DFT results

Compound; Symmetry; Case; Method; Remark; Result
the reaction SiH3CH3* → SiH2CH3* + H* on Si-terminated MnP-type RhSi(011) (axes b < a < c); -; -; rev-vdW-DF2; -; "r(Si···H) of the scissile bond in the transition structure 1.60 angstrom; imaginary frequency of the transition state (magnitude, rigid slab) 52 cm^-1; net Bader charge of the adsorbate at the transition state 0.05 e; ZPE difference between transition state and initial state 0.00 eV"
low-density a-InGaZnO4 model with ρ = 5.24 g·cm⁻³; -; O atom (bonded to 2 In, 1 Ga and 1 Zn at 1.93 to 2.33 Å), sample 7, generated by quenching, no defect introduced; r²SCAN with semicore states; "such values missed their lab check; a learned potential made the glass; the sign means little, as η is near 1"; ¹⁷O quadrupole coupling C_Q (eQV_zz/h) -2.37 MHz
reaction H2* + Cl* → HCl* + H* on Si-terminated TiSi(210) (axes b < c < a); -; -; rev-vdW-DF2; not checked against measurements; ΔE of reaction with adsorbates at infinite separation 1.13 eV
TiF3 adsorbate on Al3Ti(110), Al-terminated; -; -; detailed balance with unit sticking on RPBE//rev-vdW-DF2; the same calculation in rev-vdW-DF2 missed its lab check on binding energies; "log10 of the thermal desorption rate constant k_des in s⁻¹ at 200 °C 2.3; log10 of the thermal desorption rate constant k_des in s⁻¹ at 300 °C 5.0; log10 of the thermal desorption rate constant k_des in s⁻¹ at 400 °C 6.9"
methylated a-SiO2 slab modeling SiOCH, bearing 2.8 Si-CH3 groups and 1.4 OH groups per nm²; -; "reaction C3H9Si* + NH3 → C3H11NSi + H* at a full inhibitor layer of (dimethylamino)trimethylsilane (bound by SiMe3(NMe2) + H* → SiC3H9* + C2H7N; 0.7 per nm²), slab cell with a surface area of 1.45 nm²"; ωB97M-V//r²SCAN+rVV10; "r2SCAN+rVV10 missed its lab check on layers' densities and losses; one patch of a glass that a learned potential made; the slab may have a lower form"; "activation energy from the adsorbed state 1.42 eV; saddle-point energy relative to the isolated reactants 1.06 eV; reaction energy before product desorption, relative to the separated reactants 0.21 eV; energy of the separated products relative to the separated reactants 1.04 eV; desorption energy E_des of the gas-phase product 0.83 eV"
reaction RuO(tmm)* → Ru(tmm)* + O* on Ru(10-15); -; tmm: trimethylenemethane; r²SCAN+rVV10//rev-vdW-DF2; this method puts whole depositions too far uphill; ΔE of reaction with adsorbates at infinite separation -0.01 eV
H2O2-mediated Hf–O bond scission in the HfO2 model cluster Hf(OH)3-OHf(OH)3 in water without cleavage of the etchant's O–O bond; -; 3 extra explicit H2O, [etchant] = 1 M, incoming ligand coordinates to the metal first; LC-ωPBE-D3(BJ)/SMD//B3LYP-D4; "this method missed its lab check; includes the metal's uptake of water; the metal may hold too few waters; forms with a further bridge, which can be much lower, were left out"; "relative Gibbs energy of IM3 (bond unbroken, new non-aqua ligand on the metal center, separated reactants = 0, 25 °C) -86.8 kJ/mol; G(TS4) − G(separated reactants) at 25 °C (TS4 involving 2 H transfers) -35.5 kJ/mol; Gibbs energy of the fourth intermediate relative to the separated reactants (with the bond whole and a new group other than water on the metal, 25 °C) -41.2 kJ/mol; Gibbs free energy at 25 °C of the fifth transition structure (breaking Hf–O bond) referenced to the infinitely separated reactants -34.4 kJ/mol; ΔGPC relative to isolated reactants (T = 25 °C) -47.8 kJ/mol"
As in place of one Si atom 2.7 Å below the Si-terminated hexagonal MoSi2(10-11) surface; -; -; r²SCAN+rVV10 on rescaled rev-vdW-DF2 geometries; the same calculation in rev-vdW-DF2 missed its lab check on pure metals; "As-on-Si defect formation energy E_f (chemical potentials: gas-phase AsH3 − 3/2 H2 for As, elemental solid for Si) 0.17 eV; energy of segregation from the corresponding site 4.5 Å deep to this site (negative if favorable) -0.12 eV"
interstitial Sb in a-SiN:H with 20 at.% H; -; charge state 0, averaged over the lowest-energy site in each cell; r2SCAN; "not checked against measurements; the glass is a bond-switching model"; "solution energy relative to bulk Sb 1.82 eV; solution energy relative to a free Sb atom -0.72 eV"
Ti(N(CH3)2)4 adsorbed on Al-terminated γ-TiAl(110); -; -; optB88-vdW//rev-vdW-DF2; the same calculation in rev-vdW-DF2 missed its lab check; "adsorption energy E_ads (negative = bound) -1.74 eV; ΔE_form (ref. Ti(s), CH4(g), NH3(g), H2(g)) 3.72 eV"
gaseous Ir(CO)3(NO)⁺; -; doublet, cation of: tricarbonyl(nitrosyl)iridium; ωB97X-D3(BJ); -; ZPVE 0.875 eV
V_O near the a-Al2O3/a-InGaZnO4 interface; -; distance to interface 2 = 0.4 Å, in a-Al2O3, nearest neighbors 2 × Al, 2 × In; r2SCAN; "one site in one model; shallow levels aren't counted; includes a wider rearrangement of the stack; a lower structure may be missing"; equilibrium charge state over the entire bandgap of amorphous InGaZnO4 2 e
TiN(111), with a full layer of O in the places of the next N, and H on one O in three; -; "N atom (in C6H19N2Si, which has no bond to the surface; bonded to 2 C and Si) of reacted SiMe2(NMe2)2 (turned into C6H19N2Si (with H from the slab, with no bond to the surface)), coverage 1.08 per nm²"; r²SCAN ΔSCF on r²SCAN+rVV10 geometries; "its lab check passed, but had no case like this; an idealized termination; other products may be lower"; N 1s CLS in the initial-state approximation, relative to the substrate peak 1.09 eV
gas-phase dissociative ionization e⁻ + GeCl(NMe2) → Ge(NMe2)⁺ + Cl + 2 e⁻; -; -; r²SCAN-D4//ωB97X-D3(BJ); not checked against measurements; thermochemical onset at 0 K 10.78 eV
monoclinic NbTe2; C2/m, No. 12; r2SCAN-relaxed structure, b < c < a; r2SCAN; without dispersion, so weakly bound layers or chains may lie too far apart; average carrier speed at the Fermi level 3.54 ×10⁵ m/s
β-Si3N4(0001) with 6.0 NH2 and 6.0 NH per nm²; -; "etch step (*N)2SiF2 + HCOOH(g) → (*N)SiF2(OCHO) + *NH (HCOOH breaking the Si-N back bond; once the site has reacted with 1 HF; the site also has a dative bond to *NH2), 1.50 nm² cell"; r²SCAN+rVV10; -; "position of the slab's highest filled level prior to reaction, with the vacuum level set to zero -4.59 eV; vacuum-referenced lowest unoccupied eigenvalue of the slab prior to the step -0.72 eV; Δμ⊥ per cell (initial surface → TS, outward positive) -0.11 e Å"
gaseous Ti(CH2Ph)(NMe2)3; -; -; PBE0-D3(BJ); -; "d(Ti-C), centre to ligand 2.139 angstrom; d(Ti-N), centre to ligand 1.885 angstrom; IAO atomic charge at the Ti centre 1.31 e; net Bader charge on the Ti center 2.05 e"
the gas-phase dissociative electron attachment e⁻ + CHFClBr → CHFBr⁻ + Cl; -; -; PBE0-D3(BJ)//ωB97X-D3(BJ); not checked against measurements; thermochemical onset at 0 K 2.20 eV
amorphous HfO2 with 6.7 OH groups/nm²; -; F atom (bonded to Hf of the surface) of reacted ClF3 (split into ClF (with no bond to the surface) and 2 × F (on Hf)), areal coverage of 0.84 per square nanometer; r²SCAN+rVV10; "one small patch, and a learned potential made the glass; other products may be lower"; "d(F–Hf_surf) 2.05 angstrom; z − z(top heavy atom of the adsorbate-free surface) -1.5 angstrom"
α-Al2O3; R-3c; Si on Al's site next to interstitial O, charge -1, atom: Si with 6 O at 1.70 to 2.00 Å, part of the defect; PBEsol ΔSCF on r²SCAN geometries; "such values missed their lab check; the frozen core may make Si's shifts 10 to 20% too large"; Si 2p BE shift referenced to the silicon-on-aluminum defect with charge +1 -0.90 eV
fcc Ir; Fm-3m; Li on Ir's site; PBEsol; this method missed its lab check; "trace of the relaxation volume tensor -2.6 Å³; biaxial strain coefficient of the formation energy, (111) plane, tensile strain positive 94 meV/%; formation energy change per unit tensile strain under [100] uniaxial stress 27 meV/%"
the gas-phase ion-pair formation e⁻ + Me2SO2 → CH3SO2CH2⁺ (rearranged) + H⁻ + e⁻; -; parent molecule: dimethyl sulfone; PBE0-D3(BJ)//ωB97X-D3(BJ); not checked against measurements; thermochemical onset at 0 K 11.32 eV
Si; -; defect pair of an interstitial H atom and Sn on a lattice site, charge 0, spin 1/2, about C3v symmetry, nucleus: Si with 4 Si at 2.34 to 2.37 Å and 1 H at 2.49 Å, 5.85 Å from the atom with the most spin, mean of 3 alike; HSE06; "this charge is never the stable one; sensitive to the k-mesh"; "Voronoi atomic spin population ρ 0.020 electrons; p-orbital spin population in the atom's PAW sphere 0.009 electrons"
(Sc, P) co-doped anatase TiO2 (1 Sc_Ti + 1 P_Ti in 8 f.u.); -; minimum-energy configuration among those examined, no residual stress, sp. gr. Cm; PBEsol; not checked against measurements; "lowest Γ-point optical phonon frequency (24-atom cell, no LO-TO splitting) 50 cm^-1; highest zone-centre optical phonon frequency in the 24-atom cell without LO-TO splitting 887 cm^-1"